| Crystal | Case | Theory | Remark | Shortest bond from adsorbate C to surface Sr [Å] | Shortest bond from adsorbate Ga to surface O [Å] | Largest change in Ga-C bond length on adsorption [Å] | Largest change in C-H bond length on adsorption [Å] |
|---|---|---|---|---|---|---|---|
| GaMe3 adsorbed on bare tetragonal SrTiO3(001), SrO-ended | molecular adsorbate, areal density 0.83 nm⁻² | r²SCAN+rVV10 | the real surface's reconstruction is left out | 2.89 | 1.90 | 0.064 | 0.010 |